Calculated properties

1. ZnIn₃AsSe₄ [P1, #1]: GGA-PBEsol (remark: doubtful) ε_s 13
2. Rb₂SF₄Br₂ [I4/mmm, #139], on the lattice of Rb2SeF4Br2: GGA-PBEsol ε_s 14
3. sodium aluminum hydride [Cmcm, #63]: GAM ε_s 7
4. B1 aluminum nitride, -3.6% biaxial strain in the (001) plane: r²SCAN+D3(BJ)-ATM ε_s 20; vs experimental value: unstrained AlN (hexagonal, P63mc): static permittivity 8.5
5. KLiO [Cmce]: GGA-PBEsol ε_s 11
6. 2H delafossite silver aluminate, +3% uniaxial strain along [0001], other dimensions held: PBEsol+D3(BJ) ε_s 11
7. MgZnHgO₃ [P2/m, #10]: GGA-PBEsol (remark: doubtful) ε_s 15
8. InGaSSe2 [Cc], -1.5% biaxial strain in the (010) plane: r²SCAN+D3(BJ) ε_s 11